Computed values

Compound & Space group & Case & Theory & E$_{ads}$(S) from HSE06 [eV] \\
\hline
ZnIn$_{2}$SnN$_{4}$ & Pmn2$_{1}$ & (010) face & the study of adsorption in HSE06 (starting from r²SCAN+rVV10's structures) & -0.39 \\
Sr3AlN3 & P63/m & (0001) surface & the study of adsorption in HSE06 (starting from r²SCAN+rVV10's structures) & -1.12 \\